First-principles data

DFT-HSE06 gives LuCuO2 (P63/mmc) (-0.5% biaxial strain parallel to (10-10)) a computed band gap of 3.96 eV.
GAM gives Zn2SeTe (P3m1) a computed band gap of 0.47 eV. In experiments on ZnSe0.5Te0.5 (alloy, F-43m), the band gap is 2.12 eV.
HISS gives RbAgZnO2 (I4mm) (using the RbKZnO2 cell parameters) a computed band gap of 2.20 eV.
DD-r²SCANH gives Mg5ZnO6 (P-4m2) (at 6 GPa) a computed band gap of 6.03 eV.